* C on Si's site with added H near the interface of SiO2 on 4H-SiC(11-20), 2.3 Å into the 4H-SiC from interface 1: TASK (remark: one site in one model; the same calculation in HSE06 missed its lab check) trap energy E<sub>T</sub> − E<sub>V</sub> for the 0/-1 transition, with E<sub>V</sub> of 4H-SiC 2.47 eV